Calculated properties

With HSE06, we obtain for Co_Zn in orthorhombic AgZnPS4 [Pna21] (remark: further charges may be stable) a (0/-) thermodynamic transition level above the valence band edge of 2.41 eV and a (0/-) thermodynamic transition level below the conduction band edge of 0.98 eV.

With r2SCAN with HSE06 band edges, we obtain for Pt_i in B-tantala (in the growth regime where the defect forms most readily) (remark: further charges may be stable) a formation energy E_f of the defect with charge +5 for a Fermi level at the top of the valence band of -7.23 eV, a formation energy E_f of the defect with charge +4 for a Fermi level at the top of the valence band of -6.83 eV, a formation energy E_f of the defect with charge +3 for a Fermi level at the top of the valence band of -4.22 eV, a formation energy E_f of the defect with charge +2 for a Fermi level at the top of the valence band of -1.92 eV and a formation energy E_f of the defect with charge 0 for a Fermi level at the top of the valence band of 3.60 eV.

Calculations on P_S in rhombohedral gallium(II) sulfide [R-3m] with r2SCAN+rVV10 with HSE06 band edges yield a no. of unpaired electrons for defect charge 0 of 1 and a no. of unpaired electrons for defect charge -1 of 0.00.

With r2SCAN with HSE06 band edges, we obtain for V_La in double perovskite La2MgPtO6 (remark: further charges may be stable) a no. of unpaired electrons for defect charge -2 of 1 and a no. of unpaired electrons for defect charge -3 of 0.00.

Calculations on Ho_Sr in tetragonal Sr4SbAsO [I4mm] (Wyckoff site 4b, x = 0, y = 0.5, z = 0.16, growth conditions minimizing the defect formation energy) with r2SCAN+rVV10 with HSE06 band edges yield a formation energy E_f of the defect with charge +1 for a Fermi level at the top of the valence band of -0.82 eV and a formation energy E_f of the defect with charge 0 for a Fermi level at the top of the valence band of 0.91 eV.

With r2SCAN, we obtain for the (10-12) surface of YAuSi [P63/mmc] (ending in AuSi over 2 Y) a surface formation energy of 1.22 J m⁻².

With HSE06, we obtain for the (110) surface of Cu2InGaTe2Se2 [C2] (ending in Cu over Se, from the bulk band edges) an EA of 4.36 eV.

Calculations on an orthorhombic barium nitridoborate(011) slab [P212121] (terminated by a half layer of Ba2N2, with Ba beneath) with r2SCAN yield an ESS − EV (filled surface states) of 0.20 eV, an energy of the lowest unoccupied surface state below the CBM of 0.69 eV and a directionally averaged tensile surface stress of 1.0 N/m.